According to HSE06, MnFe$_{3}$Ni$_{2}$Ge$_{2}$ [#69] (remark: doubtful) has an atomic volume of 12.8 A^3/atom. According to PBEsol, zinc-blende BeS [F-43m] (-1% biaxial strain in the (111) plane) (remark: without LO-TO splitting) has an ω$_{max}$(Γ) of 592 cm-1. At the SevenNet-0 (machine-learned potential) level, W$_{2}$TiB$_{2}$ [#127] shows an atomic volume of 11.4 A^3/atom. According to PBEsol, CoPtSi$_{4}$ [#123] (external pressure of 9 GPa) has a density of states within about 0.2 eV of the Fermi energy of 0.203 states/eV per atom, a free-carrier plasma energy averaged over all directions of 5.160 eV, a basal-plane Drude plasma energy ħω_p of 5.352 eV, an unscreened plasma frequency along c of 4.754 eV, a directionally averaged resistivity–mean free path product of 15.87 10⁻¹⁶ Ω m² and a (ρλ)_ab of 15.30 10⁻¹⁶ Ω m². At the HSE06 level, NbPt$_{2}$ [#71] (under biaxial strain of -1.6% in the (001) plane) shows a calculated energy gap of 0.00 eV. At the rev-vdW-DF2 level, InSnSb [P3m1] shows an atomic volume of 29.9 A^3/atom. According to rVV10, CaMgPCl [#166] has a formation energy of -1.62 eV atom⁻¹. According to r²SCAN, CsPbCl$_{3}$ [#221] (keeping the CsYbCl$_{3}$ lattice) (remark: without LO-TO splitting) has an ω$_{max}$(Γ) of 216 cm-1.